Task: estimate the LAK on r2SCAN geometries result for an O atom (bonded to 2 In and 2 Zn; 2.92 Å from the defect) at interstitial H (charge -1; as a hydroxyl; nearest metals Zn at 2.3 Å, Ga at 2.3 Å, In at 2.5 Å, Ga at 2.8 Å and In at 2.8 Å) in a-InGaZnO4 cooled at a rate of 3 × 10¹² K/s (remark: such values missed their lab check; a learned potential made the glass; it may ionize in a larger cell; metals trap two of the electrons, and in HSE06 such forms are almost never as stable as charge +1).
Answer: ¹⁷O C_Q -1.97 MHz